Calculated properties

r2SCAN+rVV10 gives YN (space group P63/mmc) an E(NaCl-type) − E(this structure) of -129 meV atom⁻¹.

r2SCAN+rVV10 gives hexagonal LiI an E(NaCl-type) − E(this structure) of -1 meV atom⁻¹.

r2SCAN+rVV10 predicts that AcP (space group P63/mmc) has an E(NaCl-type) − E(this structure) of -261 meV atom⁻¹.

r²SCAN predicts that B3 MgSe has an E(NaCl-type) − E(this structure) of 6 meV atom⁻¹.

r²SCAN gives B3 BeSe an E(NaCl-type) − E(this structure) of 610 meV atom⁻¹.

r2SCAN+rVV10 gives wurtzite LaN an E(NaCl-type) − E(this structure) of -46 meV atom⁻¹.